Simulation summary

F at an interstitial site in Mo (molybdenum) (Im$\bar{3}$m) was studied in LAK + defect scattering theory, where its residual resistivity increase per at.% of defects, dilute limit equals 9.14 μΩ cm per at.%.
Within r2SCAN on r2SCAN+rVV10 geometries, a C atom (in a molecule with no bond to the surface; bonded to 2 O and C) of intact adsorbed acetic acid on Si(100)-(2×1):H,OH with one of each on every dimer and all OH along the same edge of the row (coverage 0.85 per nm²) (remark: at best metastable, as a reacted form is lower) is found to have a Q$_{Bader}$ of C (ground state) of 1.64 e.
SiCl$_{3}$N(C(CH$_{3}$)(NCH$_{3}$))(CH$_{3}$)* → SiCl$_{2}$N(C(CH$_{3}$)(NCH$_{3}$))(CH$_{3}$)* + Cl* on the Ni-terminated δ-Ni$_{2}$Si(100) surface (b < a < c) was studied in rev-vdW-DF2 (remark: DFT didn't follow the whole path), where its length of the breaking Si-Cl bond in the transition state equals 2.12 Å, its magnitude of the imaginary vibrational wavenumber at the saddle point, slab kept rigid equals 57 cm^-1, its Q$_{ads}$^TS (Bader, net) equals -0.09 e and its zero-point energy correction to the forward activation energy equals -0.01 eV.
Sn on Hf's site next to a vacancy of O in monoclinic HfO2 (P21/c) (on the O site with 3 Hf neighbours at a mean 2.08 Å, net spin 1 μB at charge +1 and 0 μB at charge 0) was studied in HSE06 + one-dimensional multiphonon theory (remark: one charge is never the lowest (negative U); other routes probably dominate; such values missed their lab check badly, and real capture can be far faster), where its electron-capture cross section of the +1 charge state at 300 K, direct multiphonon process equals 1.7e-19 cm², its electron-capture cross section of the +1 charge state at 150 K, direct multiphonon process equals 1.9e-20 cm², its electron-capture cross section of the +1 charge state at 450 K, direct multiphonon process equals 1.4e-18 cm², its electron capture coefficient C$_{n}$ at 300 K by direct multiphonon capture, initial charge state +1 equals 1.6e-12 cm³/s and its activation energy of the electron capture cross-section near 300 K, charge state +1 equals 0.12 eV.
The etch step (*O)2SiF2 + HBr(g) → (*O)SiBrF2 + *OH (HBr breaking the Si-O back bond; once the site has reacted with 1 HF) on α-cristobalite SiO$_{2}$ cut along the (101) plane and hydroxylated to 4.9 Q³ Si–OH groups per nm² (1.63 nm² cell) was studied in HSE06-D3(BJ)//r2SCAN+rVV10, where its calculated energy gap E$_{g}$ of the thin slab with its surface states prior to the reaction equals 7.72 eV, its energy of the highest occupied state of the initial slab, referenced to vacuum equals -9.14 eV, its slab LUMO energy vs. vacuum before the reaction step equals -1.41 eV, its calculated thin-slab band gap including surface states at the transition state equals 5.92 eV and its calculated gap between the highest occupied and lowest unoccupied levels of the thin slab with adsorbed products, including surface states equals 7.16 eV.
AlMe3 adsorbed on bare cubic TaN(100), distorted (coverage 0.65 per nm², intact) was studied in vdW-DF2 (remark: the same calculation in r2SCAN+rVV10 missed its lab check; the clean slab has a lower form in this method; the thin slab distorts; counts from the monomer, though the vapour can be largely dimers; the surface is metastable, as it has a lower form), where its energy of adsorption, negative when adsorption is favorable equals -1.28 eV.
Within r2SCAN+rVV10//rev-vdW-DF2, the reaction CH3CH2CH2C* → CH3CH2CHC* + H* on Si-terminated hexagonal MoSi2(10-11) (remark: not checked against measurements) is found to have a ΔE$_{rxn}$ (species adsorbed separately) of -0.27 eV.
W at the Si position in 4H-silicon carbide (in its lowest form at each charge) was studied in r²SCAN (remark: not checked against measurements), where its lowest principal elastic dipole moment at charge +2 and E$_{F}$ = E$_{v}$ (positive sign: defect expands the lattice) equals -1.1 eV, its middle eigenvalue of the elastic dipole tensor, charge state +2, E$_{F}$ at the valence band maximum (positive for lattice expansion) equals 12.8 eV and its maximum principal elastic dipole, charge +2, E$_{F}$ − E$_{VBM}$ = 0 (positive for expansion) equals 12.8 eV.
An O atom (bonded to 3 In and 1 Zn; to 3 In without the defect; 3.46 Å from the defect) at an O vacancy (charge 0; the missing O was bonded to 2 In and 1 Ga; nearest metals Ga at 1.8 Å, In at 1.8 Å, In at 2.7 Å, Ga at 2.9 Å and Zn at 3.3 Å) in low-density amorphous InGaZnO$_{4}$ (5.53 g/cm³) was studied in r²SCAN (remark: such values missed their lab check; a learned potential made the glass), where its ¹⁷O quadrupolar coupling constant C_Q equals 1.91 MHz and its asymmetry parameter η of the electric field gradient tensor equals 0.06.
gaseous Ge(CH2Ph)Cl3⁻ (doublet, anion of: (benzyl)trichlorogermane) was studied in ωB97X-D3(BJ), where its max. bond angle Cl-Ge-Cl equals 154 deg.
An O atom (neighbours Ga at 1.91 Å (which has 4 O), In at 2.15 Å (4 O), In at 2.23 Å (6 O), In at 2.30 Å (5 O); 2.61 Å from the defect) at an O vacancy holding one H (charge -1; as H on metal; the missing O was bonded to 3 In and 1 Ga; nearest metals In at 1.7 Å, Ga at 2.2 Å, In at 2.2 Å, Ga at 2.5 Å and Ga at 3.5 Å) in amorphous ternary oxide containing indium and gallium in a mole ratio of 2 to 1 was studied in r²SCAN (remark: such values missed their lab check; a learned potential made the glass; metals trap two of the electrons, and in HSE06 such forms are almost never as stable as charge +1; the sign means little, as η is near 1), where its ¹⁷O quadrupolar coupling constant C_Q equals 1.75 MHz and its asymmetry parameter η of the electric field gradient tensor equals 0.98.
Within r2SCAN-D4//ωB97X-D3(BJ), the gas-phase dissociative electron attachment e⁻ + Ru(PhEt)(C4H6) → Ru(PhEt)⁻ + 1,3-C4H6 (PhEt: ethylbenzene, ligand: butadiene) (remark: not checked against measurements) is found to have a 0 K thermochemical threshold energy of 3.03 eV.
Within r2SCAN+rVV10, zinc blende GaN with Zn on 4.17% of the cation sites and O on 4.17% of the anion sites (stress-free, one quasi-random Ga46Zn2N46O2 cell) is found to have an average Bader charge of Ga of 1.66 e, an average Bader charge of Zn of 1.12 e, an average Bader charge of N of -1.65 e and an average Bader charge of O of -1.33 e.
Sc-doped wurtzite AlN with Sc on 33.3% of cation sites ((0001) film at 0% biaxial strain, one quasi-random Al32Sc16N48 cell, single domain) was studied in r2SCAN+rVV10 (remark: not checked against measurements), where its clamped-film piezoelectric coefficient d$_{33}$,f along the film normal equals 12.06 pm/V.
Within CCSD(T)//ωB97X-D3(BJ), dissociative electron attachment to gas-phase SiCl$_{2}$(CO) yielding SiCl(CO)⁻ + Cl (remark: not checked against measurements) is found to have a 0 K thermochemical threshold energy of 2.13 eV.
the gas-phase reaction CuCp(CO) → CuCp + CO was studied in r2SCAN-D4//PBE0-D3(BJ) (remark: this method missed its lab check), where its bond dissociation enthalpy, ΔH_298 equals 257.9 kJ/mol.